Ta4CN in C2/m, neutral missing Ta atom (next to 1 C and 2 N), 36-atom cell, from the pure elements by r2SCAN → formation energy E_f 3.20 eV
GaAlS3 (gallium aluminum sulfide) in Pnma, (0 1 0) slab, 5.3 Å film by HSE06 → surface energy 0.47 J m⁻²
CdGa4Sb4S in R3m, (11-20) slab, 8.6 Å film by HSE06 → computed min. direct gap 1.709 eV
Ti-Ir-In compound Ti3Ir4In in P4/mmm, neutral missing Ti atom (site 3 of 3), 32-atom cell by r2SCAN → electronic DOS in a window of about ±0.4 eV centered on the Fermi energy 0.491 states/eV per atom